monoclinic HfZr₃Ge₂Si₆ (C2, #5)
functional: DFT-r2SCAN
remark: doubtful: it includes the strain energy of another functional's geometry
energy of mixing ΔE_mix (reference states: Hf₂GeSi₃ and Zr₂GeSi₃, both in space group C2): 0.454 meV/atom